{"formula": "monoclinic HfO2", "sg": "P21/c", "case": "Mg on Hf's site next to Sn on Hf's site, charge -1, spin 1/2, about C1 symmetry", "xc": "PBEsol on HSE06 geometries", "remark": "this charge is never the stable one", "total spin population on the Hf atoms [electrons]": -0.03, "total spin population on the Mg atoms [electrons]": 0.00, "total spin population on the O atoms [electrons]": 1.03, "total spin population on the Sn atoms [electrons]": -0.01}